DFT results

[r²SCAN] Ta2N [P-3m1, no. 164]: total magnetic moment per atom = 0.00 Bohr magnetons per atom
[r²SCAN] BaCo2N2 [P-3m1, no. 164]: total magnetic moment per atom = 0.00 Bohr magnetons per atom
[HSE06 fit to orders] La2Tc3O9 [P-3c1, no. 165], transition: Néel: mean-field T_N from exchange constants fitted to magnetic orderings in HSE06 = 1218 K, HSE06 Weiss constant from a fit to ordered spin states = -1325 K, magnon band width W_mag (HSE06 fit to spin configurations) = 232 meV, spin-wave velocity (HSE06, total-energy mapping) = 48.4 km/s
[r²SCAN] AlN [Pm-3n, no. 223]: enthalpy of formation = -1.50 eV atom⁻¹ [experiment: AlN (P63mc): formation enthalpy -75 kcal/mol (298 K)]
[r²SCAN+rVV10] InAlSe2 [C2/c, no. 15]: enthalpy of formation = -0.79 eV atom⁻¹
[r²SCAN] MoMn4C2 [P21]: total magnetic moment per atom = 0.00 Bohr magnetons per atom
[r²SCAN+rVV10] HfTiSe3 [P-1]: total magnetic moment per atom = 0.00 Bohr magnetons per atom
[r²SCAN] NaV3O6 [P-6, no. 174] (remark: the magnetic order is undecided): largest site-resolved magnetic moment = 1.18 Bohr magnetons, magnetisation μ0M = 0.45 T, abs((N_↑ − N_↓)/(N_↑ + N_↓)) at EF = 100 %